| crystal | symmetry | system | functional | remark | density of states N(E) averaged over approximately E_F ± 0.4 eV [states/eV per atom] |
|---|---|---|---|---|---|
| CoAl | P213 | Si substituting for Al, 12.5% Si | r²SCAN | - | 0.736 |
| CoRuAl2 | Fm-3m | neutral V(Ru), 32-atom supercell | GGA-PBE | doubtful | 0.545 |
| SrNi2As2 | I4/mmm | at a (001) biaxial strain of +3%, indices referred to the ordered structure's axes | r²SCAN | - | 0.568 |
| WP | P-6m2 | neutral P(i), 36-atom supercell | LAK | - | 0.370 |